Calculated properties

antipolar orthorhombic (Pbca) HfO2 with Ce on 6.25% of the cation sites, clamped to the polar phase's (111) plane at +1% biaxial strain, in its own lowest orientation, one quasi-random Hf30Ce2O64 cell
functional: r2SCAN
remark: not checked against measurements
smallest pseudocubic lattice constant: 5.069 angstrom
median of the three pseudocubic lattice parameters: 5.106 angstrom
largest pseudocubic lattice parameter: 5.273 angstrom

4H-SiC [P63mc], P on Si's site next to interstitial O, 4H polytype, charge +1, on the Si site with 4 C at 1.88 to 1.89 Å and the C site with 4 Si at 1.88 to 1.90 Å, atom: C with 1 O at 1.40 Å, 1 P at 1.78 Å and 2 Si at 1.87 to 1.91 Å, 1.4 Å from the defect
functional: HSE06 ΔSCF on r2SCAN geometries
remark: such values missed their lab check
carbon 1s core-electron binding energy minus its value at the same site in the defect-free lattice: 2.19 eV
C 1s core-level binding energy shift relative to the average over C sites in the perfect crystal: 2.17 eV

alpha-Al2O3 [R-3c], In atom occupying an Al lattice site, charge -1, spin 1/2, about C3 symmetry, nucleus: O with 4 Al at 1.86 to 1.99 Å, 3.12 Å from the atom with the most spin, mean of 3 alike
functional: PBEsol on HSE06 geometries
remark: this charge is never the stable one
¹⁷O A_iso: -30.2 MHz
¹⁷O axial hyperfine parameter b with A∥ = a + 2b: -1.51 MHz
¹⁷O quadrupole coupling constant: 2.04 MHz
Voronoi spin population of the atom: 0.024 electrons

Me-amd ligand loss from CuO(Me-amd)* to give CuO* and Me-amd* on the (111) surface of copper, Me-amd: N,N'-dimethylacetamidinate
functional: optB88-vdW//rev-vdW-DF2
remark: this method puts whole depositions too far uphill
reaction energy for separately adsorbed reactants and products: 0.76 eV

C adatom on the Si-terminated NiSi2(111) surface, 2.0 C/nm², most stable site
functional: rev-vdW-DF2
C local vibrational mode (LVM) frequency, lowest of three, host frozen: 498 1/cm
vibrational wavenumber of C in the frozen host (intermediate mode of three): 508 1/cm
highest of the three vibrational frequencies of C (host atoms fixed): 511 1/cm

Si0.5Ge0.5(100)(2×1) surface with one hydrogen atom bonded to each end of every dimer, C atom (in C5H9N2, which has no bond to the surface; bonded to H, C and N; one of 2 alike) of reacted 1,3-dimethylimidazol-2-ylidene (turned into C5H9N2 (with H from the slab, with no bond to the surface)), θ = 0.82 nm⁻²
functional: PBEsol ΔSCF on r2SCAN+rVV10 geometries
remark: not checked against measurements; one random arrangement of the alloy; other products may be lower
core-level C 1s binding-energy shift (relative to C bonded to H, C and N in gaseous IMe): -0.64 eV

bare Ru(0001), inhibitor layer of 2,2,6,6-tetramethyl-3,5-heptanedione (enol) (bound by Hthd → C11H19O2* + ½ H2), 1.57 nm² cell
functional: optB88-vdW//r2SCAN+rVV10
remark: r2SCAN+rVV10 missed its lab check on layers' densities and losses
reaction energy per additional molecule on increasing the coverage from 0 to 0.6 nm⁻²: -1.91 eV
reaction energy per additional molecule on increasing the coverage from 0.6 to 1.3 nm⁻²: -1.75 eV
reaction energy per additional molecule on increasing the coverage from 1.3 to 1.9 nm⁻²: -0.38 eV
reaction energy per additional molecule on increasing the coverage from 1.9 to 2.5 nm⁻²: 1.40 eV

GaAs [F-43m], Ga vacancy at the As core of the 90° Shockley partial, Burgers vector 1/6⟨112⟩, line along ⟨110⟩, glide plane (111), core structure: glide set, with the double-period reconstruction, one defect per 16.0 Å of line
functional: HSE06 on r2SCAN geometries
remark: the same calculation in r2SCAN missed its lab check in Si; includes the potential of a charged line, which depends on the cell
defect–dislocation binding energy at EF = EV + 0.25 eV, positive for attraction: 1.51 eV
defect–dislocation binding energy at EF = EV + 1.11 eV, positive for attraction: 1.99 eV

tetragonal P42/nmc phase of ZrO2 in which lanthanum replaces 6.25% of the cations, filling consecutive cation planes normal to the polar phase's b axis one at a time, and 1.56% of the oxygen atoms are removed for charge balance, no applied stress or strain, modeled with a Zr30La2O63 cell
functional: HSE06 on r2SCAN+rVV10 geometries
remark: not checked against measurements
theoretical energy band gap (counting any defect levels): 5.50 eV

BHF(ads) on W(110)
functional: optB88-vdW//rev-vdW-DF2
remark: the same calculation in rev-vdW-DF2 missed its lab check
formation energy relative to BH3(g), HF(g) and H2(g): -3.16 eV

hexagonal GaN, In atom occupying a Ga lattice site, charge 0, atom: Ga with 4 N at 1.94 to 1.97 Å, 5.2 Å from the defect
functional: HSE06 ΔSCF on r2SCAN geometries
remark: such values missed their lab check, which had only other elements
ΔEB(Ga 2p) relative to the perfect crystal: 0.05 eV

V_O with 2 added F near the a-Al2O3/a-InGaZn4O7 interface, in the amorphous Al2O3, 1.9 Å away from interface 1
functional: r2SCAN
remark: one site in one model; a lower structure may be missing; not checked against measurements
energy of reaction for passivation, atoms referenced to F2 molecules, Fermi energy at midgap of a-InGaZn4O7 (negative = exothermic): -6.13 eV
ΔE_rxn for passivation from 2 HF releasing H2 (exothermic negative), at mid-gap EF of amorphous InGaZn4O7: -0.50 eV

a-InGaZnO (In:Ga:Zn = 3:1:2), In atom (bonded to 5 O; to 6 O without the defect; 2.52 Å from the defect) at an O vacancy (charge 0; the missing O was bonded to 1 In, 1 Ga and 2 Zn; nearest metals Ga at 1.8 Å, Zn at 1.9 Å, Zn at 2.4 Å, In at 2.5 Å and In at 3.4 Å)
functional: r2SCAN
remark: not checked against measurements; a learned potential made the glass; with the core hole its sign may differ
initial-state In 1s core-level binding energy shift relative to the In average in the defect-free film: 0.22 eV
initial-state In 1s core-level binding energy shift relative to the same atom in the defect-free structure: 0.26 eV

the gas-phase reaction [InCl2(SMe)]2 → 2 InCl2(SMe)
functional: a collision-limit estimate on r2SCAN-D4//PBE0-D3(BJ)
remark: not checked against measurements
upper-limit estimate of log10(k∞ / s⁻¹) at T = 200 °C: 1.1
upper-limit estimate of log10(k∞ / s⁻¹) at T = 300 °C: 4.4
upper-limit estimate of log10(k∞ / s⁻¹) at T = 400 °C: 6.7

anatase TiO2 with 1 In for Ti and 1 Sb for Ti in 8 formula units, lowest arrangement found, stress-free, space group P1
functional: r2SCAN+rVV10
remark: not checked against measurements
smallest lattice constant: 3.813 angstrom
middle lattice parameter: 3.826 angstrom
longest lattice parameter: 9.832 angstrom
V/Z: 35.86 Å³
maximum deviation of the atoms from their ideal crystallographic positions: 0.20 angstrom

decomposition of the AlF adsorbate to Al and F adatoms on rhodium (111)
functional: harmonic transition-state theory on rev-vdW-DF2
remark: this method missed its lab check on barriers
log10 kf(200 °C) in s⁻¹: -11.0
log10 kf(300 °C) in s⁻¹: -6.9
log10 kf(400 °C) in s⁻¹: -4.0
base-10 logarithm of the per-site reverse rate constant in s⁻¹ at 300 °C and unit coverages: 11.9
reactive sticking coefficient at 300 °C (log10): 0.0

clean Ge(001)-2×1, band of the twist of SiH2 bonded to Ge and Si (mixed with the rock of SiH3 bonded to Si; wag of SiH2 bonded to Ge and Si; one mode per cell) at the reacting site after the step Si2H6(g) → Si2H5* + H* (at neighbouring atoms of two dimers in one row (bare Ge and bare Ge)), 2.6 nm² cell
functional: PBEsol
remark: the product may have lower forms
harmonic wavenumber: 632 1/cm

tetragonal GeO2, O vacancy defect, charge +2, atom: Ge with 5 O at 1.77 to 1.87 Å, 2.1 Å from the defect
functional: r2SCAN ΔSCF
remark: such values missed their lab check
ΔEB(Ge 2p) relative to the perfect crystal: 1.01 eV
initial-state term of ΔEB(Ge 2p) (defective minus perfect crystal): 1.09 eV
screening contribution to the Ge 2p binding-energy shift with respect to the pristine crystal: -0.08 eV

Si(110), with one F on each top Si atom, etch step (*Si)(*SiF)SiF2 + HF(g) → (*Si)SiF3 + *SiHF (HF breaking the Si-Si chain bond; once the site has reacted with 1 F2), 1.25 nm² cell
functional: HSE06-D3(BJ)//r2SCAN+rVV10 with a CCSD(T) cluster correction
remark: r2SCAN+rVV10 missed its lab check on barriers
barrier height ΔE‡ above the adsorbed pre-reaction complex: 1.86 eV
relative TS energy (separated reactants = 0): 1.64 eV
reverse barrier: 2.76 eV
overall activation barrier ΔE‡ (largest uphill difference between any state and a subsequent one): 1.86 eV

beta-Ga2O3 [C2/m], Sb atom occupying a Ga lattice site, octahedral Ga site, +2 charge state, free-carrier scattering neglected, defect concentration 1×10²⁰ cm⁻³, directionally averaged
functional: HSE06 (partly with r2SCAN force constants) + T-matrix and Boltzmann transport
remark: the same calculation in r2SCAN missed its lab check on dopants that give free carriers
LTC at 300 K with the defect modelled solely by its mass difference ΔM: 15.5 W/(m·K)

Cu solute at the Σ3 (112)[1-10] STGB in fcc Ir, solute coverage of one atom per 0.72 nm²
functional: r2SCAN
remark: only its sign was checked against measurements
Rice-Wang embrittlement energy per solute atom, signed negative for embrittlers and positive for cohesion enhancers, solute at its lowest-energy site on either fracture surface: -0.67 eV
work of separation with solute minus that without, per area (solute at the most stable site of either fracture surface): -0.15 J/m^2

H–Cs pair (neutral atoms, isolated), lowest unrestricted SCF solution located
functional: scalar-relativistic r2SCAN
expectation value of the S² operator with the atoms 0.25 Å apart: 0.59
expectation value of the S² operator with the atoms 0.3 Å apart: 2.00
expectation value of the S² operator with the atoms 0.35 Å apart: 2.00
expectation value of the S² operator with the atoms 0.4 Å apart: 2.00
expectation value of the S² operator with the atoms 0.45 Å apart: 0.66
expectation value of the S² operator with the atoms 0.5 Å apart: 0.27

one Cd atom on unsupported monolayer h-BN with one missing N atom, binding site reached from above the sheet
functional: r2SCAN+rVV10
remark: this method missed its lab check
atom height above the monolayer mid-plane: 2.73 angstrom

wet-etch step in which NH3 in water breaks the Mo-O bond of the MoO3 cluster model MoO2(OH)-OMoO2OH, 3 additional explicit H₂O, etchant at 1 mol L⁻¹, path starting with binding of the new group at the metal center
functional: ωB97M-V/SMD//B3LYP-D4
remark: this method missed its lab check; includes the metal's uptake of water; the metal may hold too few waters; forms with a further bridge, which can be much lower, were left out
E_elec(RC) rel. to isolated reactants: -137.8 kJ mol⁻¹
TS1 electronic energy relative to infinitely separated reactants (Mo-N bond forming, H transferring): -57.0 kJ mol⁻¹
relative electronic energy of the intermediate with the bond uncleaved and a new ligand other than water at the metal center (separated reactants = 0): -103.0 kJ mol⁻¹
electronic energy of the exit-channel complex relative to the separated-reactant asymptote: -82.1 kJ mol⁻¹

first intermediate in the aqueous oxidation of the Ga-P bond of GaCl2(H2O)-PH2 (a cluster model of GaP) by H2O2, 3 further explicit waters, etchant at 1 mol/L, multistep oxidation; at this point: with the bond whole and no new group other than water on the metal after the oxidant has split
functional: B3LYP-D4/C-PCM
r(Ga–P_leaving): 2.369 angstrom

loss of one H atom from adsorbed SiHCH2CHCH2 to the surface, forming SiCH2CHCH2* and H*, on Si-terminated CoSi2(111)
functional: r2SCAN+rVV10//rev-vdW-DF2
remark: not checked against measurements
reaction energy for separately adsorbed reactants and products: -0.23 eV

5-atom Cu cluster on bare hexagonal La2O3(0001), not reacted with the substrate
functional: r2SCAN+rVV10
remark: this method missed its lab check
energy of the heaped or upright form less the flat-lying form: 0.09 eV

amorphous TiO2 with 4.1 OH per nm², reaction O-H* + HfCl4 → O-HfCl3* + HCl at a full inhibitor layer of trimethoxy(propyl)silane (bound by Si(nPr)(OMe)3 + H* → SiC5H13O2* + CH4O; 2.0 per nm²), less one molecule per cell,, 1.46 nm² cell
functional: ωB97M-V//r2SCAN+rVV10
remark: not checked against measurements; one patch of a glass that a learned potential made
adsorbed-product state energy with respect to the isolated reactants: -1.38 eV
overall reaction energy, separated reactants to separated products: -0.81 eV

pseudomorphic Al film on the bare Ti-terminated TiN(111) surface, 2 ML
functional: r2SCAN+rVV10
remark: the slab's magnetism may be an artefact
WF: 4.43 eV
closest film–substrate contact to Ti, first film layer: 2.81 angstrom
net Bader charge per atom of the first layer: -0.45 e
surface-layer spin moment per atom, magnitude, from Hirshfeld analysis: 0.00 μB

gaseous BH3(thf), name: trihydrido(tetrahydrofuran)boron
functional: r2SCAN-D4//ωB97X-D3(BJ)
remark: not checked against measurements; the ion is at best metastable
VDE (anion optimizes to a loose complex of fragments): 0.58 eV

gaseous N2O, name: nitrous oxide
functional: B2GP-PLYP-D3(BJ)//ωB97X-D3(BJ)
remark: the ion is at best metastable
EA_adiab: -0.23 eV

ferroelectric Pca2_1 Hf0.5Zr0.5O2(001) film sandwiched between W(110) electrodes under short-circuit conditions, 8 cation planes thick, ordered alloy, bcc W strained to fit the film, abrupt single-domain model, polarization counted from cubic fluorite, with 1/2 H added for each outermost cation at its top interface, polarized away from the top interface, at the interface that the polarization points away from
functional: r2SCAN+rVV10
remark: not checked against measurements
maximum vertical offset Δz of the film's O from its outermost cations (positive toward the electrode): 1.44 angstrom